Calculated properties

According to HSE06, Cl replacing O neighboring an O interstitial (Cl_O–O_i) in alpha-aluminium oxide (space group R-3c) (charge 0, spin 1/2, about C1 symmetry, nucleus: Al with 4 O at 1.77 to 1.85 Å and 1 Cl at 2.28 Å, 2.93 Å from the atom with the most spin) (remark: this charge is never the stable one) has a ²⁷Al quadrupolar coupling constant of 14.7 MHz, an EFG asymmetry parameter η of 0.51, a net unpaired spin inside the atomic Voronoi polyhedron of -0.003 electrons, a local s-channel spin population (PAW-sphere projection) of -0.002 electrons and a PAW-sphere p spin population of the atom of -0.002 electrons. According to r2SCAN+rVV10, one Sc atom on free-standing monolayer 1T-HfSe2 with two Se vacancies, one in each face and as close as they can be (remark: this method missed its lab check; may not be converged; the empty opening is metastable) has an energy at the penetration transition state, referenced to the free atom of -2.78 eV, an energy relative to bulk Sc at the transition state for passing through of 1.41 eV and a saddle-point energy for permeation through the sheet, relative to an adatom on the pristine sheet of 1.16 eV. At the optB88-vdW//rev-vdW-DF2 level, the reaction Al(EtCp)(CH3)2* → Al(CH3)2* + (EtCp)* on Al-terminated RuAl(100) (remark: the same calculation in rev-vdW-DF2 missed its lab check; an adsorbate's ring lies on the surface, and has nearly left its metal) shows a transition-state energy relative to the adsorbed reactant of 0.42 eV. According to optB86b-vdW on r2SCAN geometries, vacancy-mediated Sc diffusion in tantalum heminitride (space group P-31m) (Ta-substitutional, in a pair with V_Ta, rich limits at Δμi = 0 or zero vacancy formation energy, whichever is reached first, without other compounds) (remark: the same calculation in r2SCAN missed its lab check; diffusion in real samples may be far faster) has a diffusion activation energy at the equilibrium vacancy concentration under Ta-rich conditions of 6.31 eV and a diffusion activation energy at the equilibrium vacancy concentration under N-rich conditions of 4.76 eV. At the r2SCAN ΔSCF on r2SCAN+rVV10 geometries level, an O atom (in HO2; bonded to O, and to Si of the surface) of the adsorbed product of the step NH2* + H2O2 → OOH* + NH3 on a-Si2N2O whose surface holds 1.7 NH2, 3.4 OH and 3.4 NH per nm² (0.85 nm⁻² coverage) (remark: its lab check passed, but had no case like this; one small patch, and a learned potential made the glass; the surface is metastable, as it has a lower form; the product may have lower forms; less sure, as electrons probably drifted into a level that the hole pulls down) shows a binding energy Eb of the oxygen 1s level with respect to the vacuum level of the surface without adsorbates (calibrated to one measured line) of 538.31 eV, an EB(O 1s) − EB(substrate O 1s) of 1.96 eV and an O 1s final-state shift vs. the substrate line of 0.50 eV. At the ωB97M-V/C-PCM//B3LYP-D4 level, the cleavage of the Mo–O bond by HF in water for the MoO2(OH)-OMoO2OH cluster model of MoO3 (plus 6 explicit H2O, etchant conc. 1 M, route beginning with attachment of the incoming group to the metal) (remark: this method missed its lab check; includes the metal's uptake of water; the metal may hold too few waters; forms with a further bridge, which can be much lower, were left out) shows a Gibbs free energy of the reactant complex relative to the separated reactants at 25 °C of -22.2 kJ/mol, a G_rel of the Mo–F bond-forming, H-transfer transition state TS1 (25 °C, zero at separated reactants) of -19.1 kJ/mol, a Gibbs energy change at 25 °C from the separated reactants to the first intermediate (bond uncleaved, metal bearing a new group other than water) of -63.5 kJ/mol, a free energy of the hydrogen-transfer transition state TS2 with respect to the isolated reactants at 25 °C of -7.7 kJ/mol, a free energy of intermediate 2, with the bond unbroken and a new non-aqua ligand on the metal centre, relative to the isolated reactants at 25 °C of -29.8 kJ/mol and a ΔG(separated reactants → Mo-O cleavage TS3) at 25 °C of -0.7 kJ/mol. At the optB88-vdW//rev-vdW-DF2 level, the reaction SiH3CH3* → CH3* + SiH3* on Si-terminated MnP-type RhSi(011) (axes b < a < c) precovered with 4.4 PF3 per nm² (periodic surface cell of 1.58 square nanometres) (remark: the same calculation in rev-vdW-DF2 missed its lab check on clean surfaces' barriers; only an estimate, as no saddle converged) shows a transition-state energy relative to the adsorbed reactant of 2.50 eV, an Ea,rev (from separately adsorbed products) of 2.66 eV and a transition-state energy relative to the gas-phase reactant of 2.07 eV. At the r2SCAN+rVV10 level, a free-standing brookite TiO2(010) slab with 6 cation layers (indexed in a 9.2 × 5.4 × 5.1 Å basis, double-sided H2O adsorption, 5 per side per 47 Å² cell) (remark: not checked against measurements) shows a mean cation Bader charge QB in cation layer 1 from the surface, averaged over the upper and lower faces of 2.35 e, a mean cation Bader charge QB in cation layer 2 from the surface, averaged over the upper and lower faces of 2.35 e and a mean cation Bader charge QB in cation layer 3 from the surface, averaged over the upper and lower faces of 2.35 e. According to LAK on r2SCAN+rVV10 geometries, 2H-MoTe2 (space group P63/mmc) with Nb replacing 4.17% of the Mo atoms (5.4×10²⁰ cm⁻³) (layered bulk, neutral dopants in a periodic supercell, undoped r2SCAN+rVV10 lattice parameters, without SOC) (remark: the same calculation in HSE06 missed its lab check) has a computed bandgap shift upon doping, measured between the host-like band edges of -0.025 eV. According to r2SCAN+rVV10 on rev-vdW-DF2 geometries, an ordered monolayer of the alkyne C20H38 (Si-H* + R-C≡CH → Si-CH=CHR*, R = octadecyl) on Si(110), with one H on each top Si atom (remark: this kind of calculation missed its lab check) has a coverage Γ with the lowest energy per adsorbed molecule (3.19 or 4.79) of 3.19 molecules/nm². At the transition-state theory on rev-vdW-DF2 on r2SCAN+rVV10 geometries level, an isolated Cl atom on free-standing pristine single-layer 1H-WSe2 (remark: not checked against measurements; bonds of the sheet break open; new bonds form within the sheet; the atom probably desorbs more easily than it passes; rough, by a factor of ten or more; no tunnelling) shows a common logarithm of the rate per second of passage over the barrier through the sheet, from where it lands, at 25 °C of -98.2 and a common logarithm of the rate per second of passage over the barrier through the sheet, from where it lands, at 400 °C of -37.3. At the r²SCAN level, a Zn atom (neighbours O at 1.96, 1.98, 1.98, 2.02 and 2.36 Å; nearest metal Ga at 3.07 Å; 2.06 Å from the defect) at an O vacancy with one H 3.6 Å away (charge 0; as H on metal; the missing O was bonded to 2 Ga and 1 Zn; the metals nearest to the vacant site are Ga at 1.6 Å, Ga at 1.8 Å, Zn at 2.1 Å, Ga at 3.2 Å and Ga at 3.3 Å) in amorphous Ga-Zn mixed oxide with a molar Ga-to-Zn ratio of 2:1 (remark: a learned potential made the glass; this form is never the stable one in HSE06) shows a l = 0 component of the spin population in the atom's PAW augmentation sphere of -0.001 electrons, an atomic p spin population (PAW sphere) of -0.001 electrons and a net spin of d character in the atom's projector augmented-wave sphere of 0.001 electrons. At the ωB97M-V/SMD//B3LYP-D4 with 12 explicit outer waters level, the aqueous-phase ligand exchange [Au(NO3)(H2O)] + NO3⁻ ⇌ [Au(NO3)2]⁻ + H2O (ligand, in any protonation state: nitrate) (remark: this method missed its lab check; the method's mean absolute error on like measurements is 2.5 log units) shows a binding constant expressed as log10 K at 25 °C of -3.2 and a standard free energy of reaction (ΔG°_r, 25 °C) of 18.1 kJ/mol. According to ωB97M-V/SMD//B3LYP-D4 with no outer waters, the aqueous [Zn(C6H5N3)2(H2O)4]²⁺ ion (octahedral, singlet, ligand bound by 2 ring N, protonated at ring N ×2; ligand, in any protonation state: benzotriazole) has a highest occupied MO energy of -9.288 eV, an E_LUMO (possibly a diffuse state) of 0.148 eV, a solvation free energy (continuum model) of -723.2 kJ/mol and a μ (center-of-mass origin) of 8.40 D. According to r2SCAN on HSE06 geometries, N on O's site next to Y on Zr's site in HfZrO4 (space group Pc) (polar orthorhombic phase, Hf and Zr in alternate (001) planes, charge +3, spin 1/2, on the O site with 1 Hf and 2 Zr at a mean 2.11 Å, about C1 symmetry, nucleus: O with 2 Hf at 2.06 to 2.36 Å and 2 Zr at 2.16 to 2.22 Å, 3.5 Å from the atom with the most spin) (remark: in a test radical the isotropic part was over 25% off the all-electron value) has a ¹⁷O A_iso of -3.52 MHz and an electron–nuclear dipolar coupling constant T for ¹⁷O (A∥ = A_iso + 2T) of -1.75 MHz. At the r2SCAN+rVV10 level, wurtzite ZnO with Ce on 2.08% of the cation sites and compensating vacancies on 2.08% of the cation sites (stress-free, one quasi-random Zn46CeO48 cell) shows a mean Z* of Zn normal to the c axis of 2.08 e, a mean Z*33 of Zn (3 ∥ c) of 2.14 e, a mean Z* of Ce normal to the c axis of 5.11 e, a mean Z*33 of Ce (3 ∥ c) of 5.36 e, a mean Z* of O normal to the c axis of -2.10 e and a mean Z*33 of O (3 ∥ c) of -2.17 e. According to r2SCAN + one-dimensional multiphonon theory with HSE06 coupling, C replacing N neighboring a vacant N site (C_N–Va_N) in β-trisilicon tetranitride (on N bonded to 3 Si at 1.74 Å on average and N bonded to 3 Si at 1.74 Å on average, magnetization 1 μB per cell at charge -1 and 0 μB per cell at charge -2, not the lowest-energy form at charge -1) (remark: the pair isn't bound at some charges; from an extrapolated curve; other routes probably dominate; such values missed their lab check badly, and real capture can be far faster) has a hole capture cross section by direct multiphonon emission at 300 K for the defect in charge state -2 of 3.3e-22 cm². According to r2SCAN+rVV10, the reaction CBr4(g) → CBr3* + Br* (dissociative adsorption; CBr3 goes to the Sb atom and Br to the Ga atom) at two bonded surface atoms (bare Ga and bare Sb) on unpassivated clean GaSb(110) surface (1.58 nm² simulation cell) has a change in zero-point energy on adsorption, before reaction of 0.00 eV and a zero-point energy correction to the reaction energy from the separated reactants to the product of 0.00 eV. According to r²SCAN, Hf in solid solution in ditantalum carbide (space group P-3m1) (rich limits from the elemental reference phases or the onset of spontaneous vacancy formation, neglecting secondary compound phases) (remark: this method missed its lab check) has an equilibrium activation energy Q for diffusion via Ta vacancies in the Ta-rich limit, measured from its lowest-energy site of 8.76 eV and an equilibrium activation energy Q for diffusion via Ta vacancies in the C-rich limit, measured from its lowest-energy site of 7.66 eV. According to r2SCAN+rVV10, Ga on In's site beside a vacancy of Se in free-standing monolayer InSe (remark: not checked against measurements) has a formation energy when neutral (from solid Ga, solid In and solid Se) of 2.69 eV. According to PBEsol, substitutional Pd neighboring the vacancy (Pd_W–Va_W) in bcc wolfram (ground-state configuration along the migration path) (remark: this method missed its lab check) has a lowest principal value of the force dipole tensor (positive when it dilates the crystal) of -16.0 eV, an intermediate eigenvalue of the elastic dipole tensor (positive for lattice expansion) of -12.7 eV and a largest principal value of the elastic dipole tensor (positive for lattice expansion) of -12.7 eV. According to r²SCAN, an O atom (bonded to 1 In and 2 Zn; to 2 In and 2 Zn without the defect; 3.64 Å from the defect) at an O vacancy holding two H (charge +2; as one H on metal and a hydroxyl; the missing O was bonded to 1 In and 2 Zn; nearest metals Zn at 1.9 Å, Zn at 2.0 Å, In at 2.2 Å, Zn at 2.7 Å and Zn at 3.1 Å) in amorphous InGaZnO_x (In/Ga/Zn molar ratio 5/1/6) (remark: such values missed their lab check; a learned potential made the glass) has an oxygen-17 quadrupolar coupling C_Q of 6.00 MHz and an EFG asymmetry parameter η of 0.14. According to HISS, an O vacancy with added H and Cl near the interface of SiO2 on Si(001) (model 2) (0.8 Å into the Si from interface 1) (remark: one site in one model; not checked against measurements) has a passivation reaction energy (negative = exothermic) with H2 and Cl2 molecules as reservoirs, EF at mid-gap of Si of -1.11 eV and a passivation reaction energy (negative if exothermic) from HCl (Fermi level at mid-gap of Si) of -0.09 eV. At the r2SCAN on r2SCAN+rVV10 geometries level, the reaction Se-Se + CH3OH → Se-OCH3 + H-Se of one molecule with one Se-Se bond in vitreous GeSe2 (mean value for 3 representative bonds) (remark: barely checked against measurements; a learned potential made the glass; probably about 0.2 eV too low, to judge by coupled cluster on molecules; at some sites it includes a lasting rearrangement of the glass) shows a saddle-point energy (isolated molecule + pristine glass taken as zero) of 2.34 eV.